Computed values

Task: estimate the GGA-PBE result for rock-salt sodium iodide.
Answer: mean electron effective mass 0.29 electron masses

Q: What does GLLB-SC give for SnSi2O6 (space group C2, #5) (+1.6% biaxial strain in the (001) plane)?
A: The mean electron effective mass is 0.65 electron masses.